First-principles data

2H delafossite CuYO2 by DFT-r2SCAN => most intense Raman peak 110 cm-1, percentage share of the strongest Raman line in the spectrum's area 40, scattering efficiency of the strongest Raman line 75 ×10⁻⁹ per cm per sr, Raman scattering efficiency dS/dΩ summed over all modes 190 ×10⁻⁹ per cm per sr, directionally averaged high-frequency permittivity 4.64
Bi2Cu2O2SeS (P4mm) by DFT-r2SCAN => most intense Raman peak 75 cm-1, percentage share of the strongest Raman line in the spectrum's area 27, scattering efficiency of the strongest Raman line 12000 ×10⁻⁹ per cm per sr, Raman scattering efficiency dS/dΩ summed over all modes 46000 ×10⁻⁹ per cm per sr, directionally averaged high-frequency permittivity 11.76
CdMg2TeSe2 (No. 36) by r²SCAN+rVV10 and r²SCAN => most intense Raman peak 124 cm-1, percentage share of the strongest Raman line in the spectrum's area 31, scattering efficiency of the strongest Raman line 150 ×10⁻⁹ per cm per sr, Raman scattering efficiency dS/dΩ summed over all modes 480 ×10⁻⁹ per cm per sr, directionally averaged high-frequency permittivity 5.16
sulvanite NbCu3Se4 (No. 215) by DFT-r2SCAN => most intense Raman peak 242 cm-1, percentage share of the strongest Raman line in the spectrum's area 56, scattering efficiency of the strongest Raman line 3300 ×10⁻⁹ per cm per sr, Raman scattering efficiency dS/dΩ summed over all modes 5900 ×10⁻⁹ per cm per sr, directionally averaged high-frequency permittivity 6.94
MgGaF5 (C2221) by DFT-r2SCAN => most intense Raman peak 594 cm-1, percentage share of the strongest Raman line in the spectrum's area 30, scattering efficiency of the strongest Raman line 9.0 ×10⁻⁹ per cm per sr, Raman scattering efficiency dS/dΩ summed over all modes 30 ×10⁻⁹ per cm per sr, directionally averaged high-frequency permittivity 2.13
L21 GaTiFe2 by DFT-r2SCAN (remark: In frozen waves, with the same functional and other k-points, the mode nearest to the one at 117 cm⁻¹ lies at 128, so that frequency is doubtful) => most intense Raman peak 117 cm-1
Al4ZnAs4Se (No. 160) by DFT-r2SCAN => most intense Raman peak 361 cm-1, percentage share of the strongest Raman line in the spectrum's area 31, scattering efficiency of the strongest Raman line 240 ×10⁻⁹ per cm per sr, Raman scattering efficiency dS/dΩ summed over all modes 750 ×10⁻⁹ per cm per sr, directionally averaged high-frequency permittivity 7.87
BaAl4O7 (Pnma) by DFT-r2SCAN => most intense Raman peak 54 cm-1, percentage share of the strongest Raman line in the spectrum's area 17, scattering efficiency of the strongest Raman line 19 ×10⁻⁹ per cm per sr, Raman scattering efficiency dS/dΩ summed over all modes 110 ×10⁻⁹ per cm per sr, directionally averaged high-frequency permittivity 2.79